We ran r2SCAN on PdRhGeO6 (P42nm) and found that its mean Pd Bader volume is 10.7 Å3, its mean Rh Bader volume is 10.6 Å3, its mean Ge Bader volume is 6.2 Å3 and its mean O Bader volume is 10.6 Å3.

When Mg2ZnSeS2 (Cmc21) is calculated with r2SCAN, the mean Mg Bader volume is 6.5 Å3, the mean Zn Bader volume is 13.9 Å3, the mean Se Bader volume is 37.2 Å3 and the mean S Bader volume is 36.2 Å3.

When cubic Cr$_2$MnSe$_4$ (Fd$\bar{3}$m) is calculated with r2SCAN, the mean Mn Bader volume is 15.4 Å3, the mean Cr Bader volume is 10.9 Å3 and the mean Se Bader volume is 28.6 Å3.

When Sc2In (P-62m) is calculated with r2SCAN, the mean Sc Bader volume is 15.6 Å3 and the mean In Bader volume is 39.7 Å3.

When Na3AlH6 (P21/c) is calculated with r2SCAN, the mean Na Bader volume is 9.4 Å3, the mean Al Bader volume is 4.6 Å3 and the mean H Bader volume is 13.2 Å3.

We ran r2SCAN+rVV10 on Cs3NaBe2Cl8 (P-3m1) and found that its mean Cs Bader volume is 37.3 Å3, its mean Na Bader volume is 8.9 Å3, its mean Be Bader volume is 1.8 Å3 and its mean Cl Bader volume is 33.7 Å3.

When tetragonal PdPtSi$_2$Sr (I$\bar{4}$m2) is calculated with r2SCAN, the mean Sr Bader volume is 17.1 Å3, the mean Pd Bader volume is 19.7 Å3, the mean Pt Bader volume is 23.7 Å3 and the mean Si Bader volume is 16.1 Å3.

We ran r2SCAN on trigonal CN$_2$O$_2$Sm$_2$ (P$\bar{3}$m1) and found that its mean Sm Bader volume is 16.0 Å3, its mean C Bader volume is 7.9 Å3, its mean O Bader volume is 14.1 Å3 and its mean N Bader volume is 18.5 Å3.